{"formula": "GaLi3", "sg": "P63/mmc, #194", "xc": "r2SCAN, for the best-conducting or the mean polarisation", "ħω_p of the lowest plasmon (most conductive polarisation or polarisation average) [eV]": 11.37}
{"formula": "AuGa2Al3", "sg": "Cmcm", "case": "wavelength: 300, thickness: 10", "xc": "PBEsol, for the best-conducting or the mean polarisation", "ħω_p of the lowest plasmon (most conductive polarisation or polarisation average) [eV]": 14.56}
{"formula": "CaHgMg", "sg": "Pnma, #62", "xc": "r2SCAN, for the best-conducting or the mean polarisation", "ħω_p of the lowest plasmon (most conductive polarisation or polarisation average) [eV]": 7.74}
{"formula": "C15 MgZn2", "sg": "Fd-3m, #227", "case": "wavelength: 250, thickness: 10", "xc": "PBEsol, for the best-conducting or the mean polarisation", "ħω_p of the lowest plasmon (most conductive polarisation or polarisation average) [eV]": 11.68}
{"formula": "Cl2Hf3N2", "sg": "R3m, #160", "xc": "r2SCAN+rVV10, for the best-conducting or the mean polarisation", "ħω_p of the lowest plasmon (most conductive polarisation or polarisation average) [eV]": 22.45}
{"formula": "AlCa2Si3", "sg": "Fmmm, #69", "xc": "r2SCAN, for the best-conducting or the mean polarisation", "ħω_p of the lowest plasmon (most conductive polarisation or polarisation average) [eV]": 14.30}
{"formula": "Ca2N", "sg": "P-3m1, #164", "case": "wavelength: 633, thickness: 200", "xc": "PBEsol, for the best-conducting or the mean polarisation", "ħω_p of the lowest plasmon (most conductive polarisation or polarisation average) [eV]": 1.33, "interband onset energy (interband ε₂ = 1, best-conducting or average polarisation) [eV]": 1.70}
{"formula": "BaSb4Te3", "sg": "P4/mmm", "case": "wavelength: 633, thickness: 10", "xc": "PBEsol, for the best-conducting or the mean polarisation", "ħω_p of the lowest plasmon (most conductive polarisation or polarisation average) [eV]": 4.21}
{"formula": "Ba7In2N2Sb", "sg": "Cmmm, #65", "xc": "r2SCAN+rVV10, for the best-conducting or the mean polarisation", "ħω_p of the lowest plasmon (most conductive polarisation or polarisation average) [eV]": 9.50}
{"formula": "BaCdPSb", "sg": "P4/nmm, #129", "case": "wavelength: 633, thickness: 10", "xc": "PBEsol, for the best-conducting or the mean polarisation", "ħω_p of the lowest plasmon (most conductive polarisation or polarisation average) [eV]": 11.86}
{"formula": "Ca4In2N", "sg": "Cmmm, #65", "xc": "r2SCAN+rVV10, for the best-conducting or the mean polarisation", "remark": "above a zero of ε1 at 0.82 eV that is too damped to count", "ħω_p of the lowest plasmon (most conductive polarisation or polarisation average) [eV]": 10.78}
{"formula": "CCoY", "sg": "P42/mmc, #131", "xc": "r2SCAN+rVV10, for the best-conducting or the mean polarisation", "ħω_p of the lowest plasmon (most conductive polarisation or polarisation average) [eV]": 16.16}
{"formula": "Li2InBi", "sg": "Fm-3m", "xc": "r2SCAN+rVV10, for the best-conducting or the mean polarisation", "ħω_p of the lowest plasmon (most conductive polarisation or polarisation average) [eV]": 12.04}
{"formula": "BiCaIn2", "sg": "P4/mmm, #123", "xc": "r2SCAN+rVV10, for the best-conducting or the mean polarisation", "ħω_p of the lowest plasmon (most conductive polarisation or polarisation average) [eV]": 11.16}
{"formula": "C40 TaSi2", "sg": "P6222", "xc": "r2SCAN+rVV10, for the best-conducting or the mean polarisation", "remark": "above a zero of ε1 at 0.86 eV that is too damped to count", "ħω_p of the lowest plasmon (most conductive polarisation or polarisation average) [eV]": 21.25}
{"formula": "In7Sr", "sg": "P4/mmm, #123", "xc": "r2SCAN, for the best-conducting or the mean polarisation", "ħω_p of the lowest plasmon (most conductive polarisation or polarisation average) [eV]": 11.08}